| Compound | Case | Functional | Remark | Additional s electron count in the atom's sphere compared with its defect-free value |
|---|---|---|---|---|
| amorphous oxide of Ga and Zn in the atomic ratio 5:1 | Zn atom (with a share of the trapped electrons; neighbours O at 2.02, 2.02 and 2.03 Å; nearest metal Ga at 2.43 Å; 2.66 Å from the defect) at interstitial H (charge -1; as a hydroxyl; nearest metals Ga at 2.3 Å, Ga at 2.4 Å, Ga at 2.6 Å, Zn at 2.7 Å and Ga at 3.1 Å) | DFT (r2SCAN) | a learned potential made the glass; metals trap two of the electrons | 0.10 |